Simulation summary

WZ GaAs(101̄0) surface, 13.9 Å thick layer by PBEsol → electron affinity (EA) 4.08 eV [measured: GaAs (cubic, F-43m): electron affinity = 4.07 eV]
In6Se5S, sheet by LDA (remark: doubtful) → electron affinity (EA) 4.52 eV
rhombohedral InGaS₂ (#160), ultrathin sheet, 4-layer stack by HSE06@PBE (remark: doubtful) → electron affinity (EA) 4.07 eV
In₃GaSe₃S, ultrathin sheet by r²SCAN+rVV10 (remark: doubtful) → electron affinity (EA) 4.04 eV
rock-salt AgCl (Fm-3m), (110) surface, 9.6 Å film by PBEsol → electron affinity (EA) 4.67 eV [measured: AgCl (Fm-3m): electron affinity = 3 eV]
beta-Ag₂Te(010) surface, 6.6 Å thick layer by PBEsol → electron affinity (EA) 4.36 eV
In3AlN4 (P3m1), (11-20) surface, 6.9 Å film by PBEsol → electron affinity (EA) 4.68 eV
Ga₂SeS, ultrathin sheet by HSE06 (remark: doubtful) → electron affinity (EA) 3.31 eV
alpha-quartz GeO2 (P3221), (10-11) surface, 10.5 Å film by HSE06@PBE → electron affinity (EA) 6.32 eV
rhombohedral WS₂, ultrathin sheet, 2-layer stack by PBEsol (remark: doubtful) → electron affinity (EA) 3.72 eV
anhydrite (CaSO4) (Cmcm), (001) surface, 14.0 Å film by r2SCAN → electron affinity (EA) 1.09 eV
tetragonal BeZnSe₂(110) surface (#122), 9.7 Å thick layer by HSE06@PBE → electron affinity (EA) 3.11 eV